First-principles data

1. [Ge(HO2)(OH)5]²⁻ dianion in the aqueous phase, octahedral, singlet, ligand bound by 1 O, protonated at O; ligand, in any protonation state: peroxide: B3LYP-D4/C-PCM with 12 explicit outer waters avg. d(Ge–O_ligand) 2.028 angstrom, average Ge–O distance to the hydroxo ligands 1.899 angstrom, number of hydrogen bonds accepted from the solute by outer-shell water molecules 3, no. of H-bonds accepted from outer H₂O 10
2. [Ge(H3SiO4)2(OH)2] species in an aqueous medium, tetrahedral, singlet, ligand bound by 2 O, protonated at O ×6; ligand, in any protonation state: silicate: B3LYP-D4/C-PCM with 12 explicit outer waters avg. d(Ge–O_ligand) 1.764 angstrom, average Ge–O distance to the hydroxo ligands 1.762 angstrom, number of hydrogen bonds accepted from the solute by outer-shell water molecules 7, no. of H-bonds accepted from outer H₂O 4